{"compound": "2H-MoSe2 (P63/mmc) with Cl on 6.25% of the Se sites (2.0×10²¹ cm⁻³)", "system": "bulk layered crystal, periodic array of neutral dopants, at the undoped r2SCAN+rVV10 lattice, site symmetry 3m, no spin-orbit coupling", "method": "r²SCAN on r²SCAN+rVV10 geometries", "remark": "the same calculation in HSE06 missed its lab check; another form is close in energy, and other methods may prefer it", "optical effective mass m*_opt from rigidly filling the undoped host's conduction band with as many electrons [m₀]": 0.781, "unscreened ħω_p (undoped host, rigid bands, same electron concentration) [eV]": 1.89}
{"compound": "cerium-doped c-SrTiO3 (Pm-3m) (Ce on 6.25% of Sr sites, 1.0×10²¹ Ce atoms per cm³)", "system": "neutral dopants in a periodic supercell, undoped r2SCAN lattice parameters, without SOC", "method": "LAK on r²SCAN geometries", "remark": "the same calculation in HSE06 missed its lab check; forms that distort the whole host were lower", "optical effective mass m*_opt from rigidly filling the undoped host's conduction band with as many electrons [m₀]": 0.769, "unscreened ħω_p (undoped host, rigid bands, same electron concentration) [eV]": 1.37}
{"compound": "Si3Ge (P-4m2) with Tl on 3.12% of the Ge sites (3.8×10²⁰ cm⁻³)", "system": "ordered alloy, periodic array of neutral dopants, at the undoped r2SCAN lattice, no spin-orbit coupling", "method": "HSE06 on r²SCAN geometries", "remark": "this method missed its lab check", "rigid-band optical mass of the undoped host at the same hole density [m₀]": 0.331, "unscreened plasma frequency ħω_p (rigid-band model of the undoped host, same hole density) [eV]": 1.25}
{"compound": "Si-substituted GaP (F-43m, Ga-site dopant fraction 6.25%, dopant concentration 1.5×10²¹ cm⁻³)", "system": "neutral dopants in a periodic supercell, undoped r2SCAN lattice parameters, without SOC", "method": "r2SCAN", "remark": "the same calculation in HSE06 missed its lab check", "optical effective mass m*_opt from rigidly filling the undoped host's conduction band with as many electrons [m₀]": 0.402, "unscreened ħω_p (undoped host, rigid bands, same electron concentration) [eV]": 2.30}
{"compound": "V-substituted 2H-MoTe2 (P63/mmc, 2% of Mo replaced, N_V = 2.6×10²⁰ cm⁻³)", "system": "non-SOC calculation, bulk layered phase, ordered array of charge-neutral dopants, undoped lattice constants from r2SCAN+rVV10", "method": "r²SCAN on r²SCAN+rVV10 geometries", "remark": "the same calculation in HSE06 missed its lab check", "rigid-band optical mass of the undoped host at the same hole density [m₀]": 1.30, "unscreened plasma frequency ħω_p (rigid-band model of the undoped host, same hole density) [eV]": 0.524}
{"compound": "InAlP2 (P-4m2) with Te on 6.25% of the P sites (1.4×10²¹ cm⁻³)", "system": "ordered alloy, periodic array of neutral dopants, at the undoped r2SCAN lattice, no spin-orbit coupling", "method": "LAK on r²SCAN geometries", "remark": "the same calculation in HSE06 missed its lab check", "optical effective mass m*_opt from rigidly filling the undoped host's conduction band with as many electrons [m₀]": 0.489, "unscreened ħω_p (undoped host, rigid bands, same electron concentration) [eV]": 1.96}
{"compound": "N-doped HfS2 (P3̅m1), 1.04% N_S, 3.1×10²⁰ cm⁻³", "system": "non-SOC calculation, bulk layered phase, ordered array of charge-neutral dopants, undoped lattice constants from r2SCAN+rVV10", "method": "TASK on r²SCAN+rVV10 geometries", "remark": "the same calculation in HSE06 missed its lab check", "rigid-band optical mass of the undoped host at the same hole density [m₀]": 0.900, "unscreened plasma frequency ħω_p (rigid-band model of the undoped host, same hole density) [eV]": 0.690}
{"compound": "tellurium-doped BAs (F-43m) with a dopant concentration of 5.7×10²⁰ atoms/cm³ (1.56% of the arsenic replaced)", "system": "neutral dopants in a periodic supercell, undoped r2SCAN lattice parameters, without SOC", "method": "r2SCAN", "remark": "the same calculation in HSE06 missed its lab check", "optical effective mass m*_opt from rigidly filling the undoped host's conduction band with as many electrons [m₀]": 0.330, "unscreened ħω_p (undoped host, rigid bands, same electron concentration) [eV]": 1.54}
{"compound": "magnesium-doped GaP (F-43m) with a dopant concentration of 3.9×10²⁰ atoms/cm³ (1.56% of the gallium replaced)", "system": "neutral dopants in a periodic supercell, undoped r2SCAN lattice parameters, without SOC", "method": "LAK on r²SCAN geometries", "remark": "the same calculation in HSE06 missed its lab check", "rigid-band optical mass of the undoped host at the same hole density [m₀]": 0.473, "unscreened plasma frequency ħω_p (rigid-band model of the undoped host, same hole density) [eV]": 1.06}